Computed values

crystal & symmetry & system & theory & substitution energy [eV] \\
\hline
Sr4SnO6 & R-3c & Ga substituting for Sn, 1 in 4 & PET-OMat-S (machine-learned potential) & 0.75 \\
orthorhombic Sr4GaSi3 & Pmm2 & point defect Pb_Ga, 1 in 4 & PET-OMat-S (machine-learned potential) & 0.11 \\